Calculated properties

| compound | symmetry | method | remark | net magnetic moment [μB/atom] |
|---|---|---|---|---|
| MoTm2O6 | C2/c, monoclinic | DFT-HSE06 | 4f moments left out | 0.00 |
| HgCu2SiSeS3 | Cm, monoclinic | HSEsol | - | 0.00 |
| Ge2Te3 | R-3m | rev-vdW-DF2 | - | 0.00 |
| C40 VSi2 | P6422 | r²SCAN+rVV10 | the magnetic order is undecided | 0.06 |